Simulation summary

- gaseous SbH2F: PBE0-D3(BJ) d(Sb-H), centre to ligand 1.716 Å, d(Sb-F), centre to ligand 1.921 Å, q(Sb) of the central atom, IAO 0.82 e, net Bader charge on the Sb center 1.39 e
- an O vacancy near the interface of amorphous SiO2 on amorphous InGaZnO4 (model 2), 2.3 Å into the amorphous InGaZnO4 from interface 1, total charge +1, reaction: H in the O vacancy → the vacancy + H on a nearby anion: HISS (remark: one path at one site in one model; may include a change elsewhere in the stack; the products have a lower arrangement; the end differs between HSE06 and r2SCAN; not checked against measurements) reverse reaction barrier 2.16 eV, reaction energy, ΔE -0.44 eV
- surface dissociation step C2H4(ad) → 2 CH2(ad) on iridium(111): r2SCAN+rVV10//rev-vdW-DF2 (remark: not checked against measurements) reaction energy for separately adsorbed reactants and products 0.27 eV
- a single Al adatom on bare TiN(100): r2SCAN+rVV10 nearest-neighbor N distance at the saddle point of the minimum-barrier hop 2.32 Å, elevation above the unadsorbed surface's outermost atom at the activated state of the easiest hop 1.87 Å, Bader charge at the transition state of the lowest-barrier hop 0.43 e, absolute Hirshfeld spin moment of the adatom at the saddle point of the easiest hop 0.00 Bohr magnetons
- amorphous Al2O3 with 7.2 OH per nm², reaction O-H* + Hf(NMe2)4 → O-Hf(NMe2)3* + HNMe2 (Hf(NMe2)4 = tetrakis(dimethylamido)hafnium) at a full inhibitor layer of bis(dimethylamino)dimethylsilane (bound by SiMe2(NMe2)2 + H* → SiC4H12N* + C2H7N; 1.8 per nm²), 1.11 nm² cell, gas at 10 Pa: transition-state theory on HSE06-D3(BJ)//r2SCAN+rVV10 (remark: not checked against measurements; one patch of a glass that a learned potential made; the slab has a lower form; the top may be a constrained point on the way into the layer; with estimated vibrations) common logarithm of the net per-site reaction rate in s⁻¹ at 150 °C, competition from other reactions ignored -4.4, common logarithm of the net per-site reaction rate in s⁻¹ at 250 °C, competition from other reactions ignored -4.9, common logarithm of the net per-site reaction rate in s⁻¹ at 350 °C, competition from other reactions ignored -5.3
- m-ZrO2, substitutional Cl impurity at the O site neighboring a H interstitial, O site (3 × Zr, 2.05–2.16 Å), q = +2: r²SCAN (remark: such values missed their lab check) initial-state ΔEB(O 1s), defective minus perfect crystal, for a single atom 3.8 Å from the defect centre (lower signed value of 2 site types there) 0.26 eV, initial-state O 1s core-level binding energy shift relative to the pristine crystal for an atom 3.8 Å from the defect center (higher value of 2 inequivalent site types at that distance) 0.57 eV, initial-state ΔBE(O 1s) vs. defect-free crystal (single atom at r = 4.0 Å from defect center) 0.39 eV, initial-state ΔBE(O 1s) vs. defect-free crystal (single atom at r = 4.1 Å from defect center) 0.13 eV, initial-state ΔBE(O 1s) vs. defect-free crystal (single atom at r = 6.1 Å from defect center) 0.59 eV
- the gas-phase reaction AlF3(OMe2) → AlF3 + Me2O: CCSD(T)//PBE0-D3(BJ) BDE at 298 K 148.8 kJ mol⁻¹
- gas-phase reaction Bi(OH) → Bi + OH: a collision-limit estimate on ωB97M-V//PBE0-D3(BJ) (remark: not checked against measurements) upper limit of log10 k∞ (k∞ in s⁻¹) at 200 °C -14.0, upper limit of log10 k∞ (k∞ in s⁻¹) at 300 °C -8.9, upper limit of log10 k∞ (k∞ in s⁻¹) at 400 °C -5.3